{"compound": "amorphous Si29Te39S32", "method": "r2SCAN+rVV10", "remark": "a learned potential made the glass", "volumetric mass density [g/cm^3]": 3.47}
{"compound": "a-In2O3–HfO2–Ga2O3 (38.5 mol% In2O3, 46.2 mol% HfO2, 15.4 mol% Ga2O3)", "method": "r2SCAN+rVV10", "remark": "a learned potential made the glass", "volumetric mass density [g/cm^3]": 7.30}
{"compound": "amorphous Ge13Se50Te37", "method": "r2SCAN+rVV10", "remark": "a learned potential made the glass", "volumetric mass density [g/cm^3]": 4.88}
{"compound": "amorphous Ge30Se53S17", "method": "r2SCAN+rVV10", "remark": "a learned potential made the glass", "mass per unit volume [g/cm^3]": 3.809, "E [GPa]": 15.531, "average coordination number Z": 2.600, "mean nearest-neighbour bond distance [angstrom]": 2.340, "formation energy [eV per atom]": -0.194}
{"compound": "a-In2O3-Ga2O3 (molar ratio 74:26)", "method": "r2SCAN+rVV10", "remark": "a learned potential made the glass", "mass per unit volume [g/cm^3]": 6.468, "E [GPa]": 109.485, "average cation CN": 5.354, "mean nearest-neighbour bond distance [angstrom]": 2.103, "formation energy [eV per atom]": -1.829}
{"compound": "a-Se75Ge25", "method": "r2SCAN+rVV10", "remark": "a learned potential made the glass", "volumetric mass density [g/cm^3]": 4.18}
{"compound": "a-Al2O3–SiO2 (62.6 mol% Al2O3, 37.4 mol% SiO2)", "method": "r2SCAN+rVV10", "remark": "a learned potential made the glass", "mass per unit volume [g/cm^3]": 2.957, "E [GPa]": 135.029, "average cation CN": 4.509, "mean nearest-neighbour bond distance [angstrom]": 1.779, "formation energy [eV per atom]": -3.136}
{"compound": "amorphous Ge24Se65Te11", "method": "r2SCAN+rVV10", "remark": "a learned potential made the glass", "volumetric mass density [g/cm^3]": 4.34}